Calculated properties

At the DFT-r2SCAN level, Pt$_2$ZrAl (P6$_3$/mmc, #194) shows a modulus of elasticity in shear of 71.3 GPa, a Young's modulus E of 190 GPa, a Poisson coefficient of 0.33, a mass density of 12.3 g/cm^3, an inverse volume compressibility of 192 GPa and a universal elastic anisotropy (A$_U$) of 0.15.